Calculated properties

H-terminated Si(100)-(2×1) (one H per dimer atom), band of the skeletal bend at N bonded to two C and Hf (mixed with the skeletal bend at Hf bonded to three N and Si; the higher in wavenumber of 2 such; 2 modes per cell) at the reacting site after the step Si-H* + Hf(NEtMe)4 → Si-Hf(NEtMe)3* + HNEtMe, in-plane cell area of 1.2 nm² by r2SCAN+rVV10 (remark: not checked against measurements; this method's intensities are noisy on Si and Ge, and weak ones by twofold or more; the product may have lower forms) → infrared intensity (per cell, field normal to the surface) 9.6 km/mol
(101) surface of α-cristobalite SiO2 with 4.9 Q³ silanols/nm², band of the umbrella of CH3 bonded to O (mixed with the antisymmetric deformation of CH3 bonded to C; one mode per cell) at the reacting site after the step O-H* + Hf(MeCp)2Me(OMe) → O-Hf(MeCp)2(OMe)* + CH4, in-plane cell area of 1.6 nm² by rev-vdW-DF2 (remark: not checked against measurements; the product may have lower forms) → infrared intensity (per cell, field normal to the surface) 0.1 km/mol